At the r2SCAN level, RbHgAlF₆ (rubidium mercury aluminum fluoride) (No. 149) (remark: without LO-TO splitting) shows a highest phonon wavenumber at q = 0 (without LO–TO splitting) of 561 cm⁻¹.
According to PBEsol, ordered In₀.₅Al₀.₅P₀.₇₅As₀.₂₅ (No. 115) (remark: without LO-TO splitting) has a highest phonon wavenumber at q = 0 (without LO–TO splitting) of 412 cm⁻¹.
According to HSE06, CuGeSbTe (No. 160) (lattice fixed to that of CuGeAsTe) has a density of states N(E) averaged over approximately E_F ± 0.2 eV of 0.085 states/eV per atom.
At the HSE06 level, ZnYPO (No. 166) (sheared by +4.5% between the [11̄00] and [112̄0] axes) shows an average nearest-neighbour interatomic distance of 2.297 angstrom, a shortest P–neighbor distance in the first coordination shell of 2.358 angstrom and a distance from P to its farthest first-shell neighbor of 2.562 angstrom.